Calculated properties

According to DFT-r2SCAN, WRu6Al5 [No. 65] has a formation energy from the elements of -0.7 eV per atom. At the DFT-HSE06 level, fergusonite TbNbO4 (remark: 4f levels left out) shows a computed band gap of 5.2 eV. According to DFT-HSE06, Mg10TiSnO8(BO3)4 [No. 12] has a formation energy from the elements of -2.7 eV per atom. According to RPBE, the (2 1 0) face of TiNiSi-type MnNiSi has an energy of adsorption of OH (GGA-RPBE) of 0.40 eV.